| formula | symmetry | case | theory | median phonon MFP for thermal transport [nm] | median group velocity of heat-carrying phonons [km/s] | median phonon lifetime (heat-carrying modes) [ps] |
|---|---|---|---|---|---|---|
| ordered AlAs₀.₅P₀.₅ | P4̄m2, no. 115 | at a temperature of 600 K | r2SCAN | 170 | 3.5 | 48 |
| CaMg₂S₃ | P3̄m1, no. 164 | at a temperature of 300 K | r2SCAN | 13 | 3.3 | 4.2 |
| Ca₃O₈Ta₂ | Cmce, no. 64 | at a temperature of 600 K | r2SCAN | 22 | 2.7 | 7.9 |
| AgAuF₆Ni | P3̄1c, no. 163 | at a temperature of 300 K | r2SCAN+U | 11 | 1.4 | 5.7 |
| α-trilithium borate | - | at a temperature of 600 K | r2SCAN | 12 | 4.1 | 2.6 |
| F₃ORu | P2₁2₁2₁, no. 19 | at a temperature of 300 K | r2SCAN | 25 | 2.4 | 9.5 |
| AgCaF₄ | I4/mcm, no. 140 | at a temperature of 300 K | r2SCAN | 29 | 2.6 | 9.1 |
| O₈Pb₂TeU | P2₁/c, no. 14 | at a temperature of 300 K | r2SCAN | 18 | 1.8 | 11 |
| Ca5TeSe4 | I4/m | at 600 K | r2SCAN+rVV10 | 17 | 2.4 | 6.8 |
| lanthanum yttriate | Ibca, no. 73 | at a temperature of 300 K | r2SCAN | 83 | 2.9 | 25 |
| BiLuO₃ | R3c, no. 161 | at a temperature of 300 K | r2SCAN | 33 | 2.0 | 16 |
| CrMn₅O₁₂ | C2/m, no. 12 | at a temperature of 600 K | r2SCAN+U+rVV10 | 22 | 5.1 | 4.0 |
| ε-oxovanadium(V) phosphate | Cc, no. 9 | at a temperature of 600 K | r2SCAN | 7.5 | 3.2 | 2.1 |
| CeCrS3 | Pnma | at 300 K | r2SCAN | 28 | 2.6 | 10 |
| HfO₆SnSr₂ | P2₁/c, no. 14 | at a temperature of 600 K | r2SCAN | 13 | 3.0 | 3.8 |
| Pt₂Se₃Tl | P3̄m1, no. 164 | at a temperature of 300 K | r2SCAN | 34 | 1.5 | 22 |
| iron trichloride | P312, no. 149 | at a temperature of 600 K | r2SCAN+U+rVV10 | 11 | 2.3 | 3.9 |
| Ba2SiTe2Se2 | P21/m | at 300 K | r2SCAN+rVV10 | 18 | 1.6 | 10 |
| MgN₂Ti | Pnma, no. 62 | at a temperature of 300 K | r2SCAN | 87 | 4.9 | 19 |
| rhodium diarsenide | P2₁/c, no. 14 | at a temperature of 600 K | r2SCAN | 39 | 2.9 | 13 |
| M-terbium orthotantalate | - | at a temperature of 300 K | r2SCAN | 23 | 2.7 | 7.5 |
| AlFO₃Sr₂ | P4/nmm, no. 129 | at a temperature of 600 K | r2SCAN | 6.7 | 3.2 | 2.2 |
| CoF₆NiSr | P3̄1c, no. 163 | at a temperature of 300 K | r2SCAN+U | 19 | 2.5 | 7.3 |
| VPt3 | Pm-3m | at 300 K | r2SCAN | 11 | 1.9 | 6.8 |
| BaY2Si3O10 | P21/m | at 600 K | r2SCAN | 11 | 2.6 | 4.0 |
| BaBiIO₂ | Cmcm, no. 63 | at a temperature of 300 K | r2SCAN | 19 | 1.6 | 13 |
| layered lithium trititanate | - | at a temperature of 300 K | r2SCAN | 24 | 3.8 | 5.9 |
| O₆PdSb₂ | P4₂/mnm, no. 136 | at a temperature of 600 K | r2SCAN | 33 | 3.2 | 9.0 |
| copper chromium disulfide | R3m, no. 160 | at a temperature of 300 K | r2SCAN | 27 | 2.9 | 7.2 |
| Ba₄Ga₄Se₁₂Sn | P4̄2₁c, no. 114 | at a temperature of 300 K | r2SCAN+rVV10 | 19 | 1.5 | 12 |
| dirubidium disulfide | P6̄2m, no. 189 | at a temperature of 300 K | r2SCAN+rVV10 | 18 | 1.7 | 9.5 |
| KMgP | P4/nmm, no. 129 | at a temperature of 600 K | r2SCAN | 9.8 | 2.9 | 3.0 |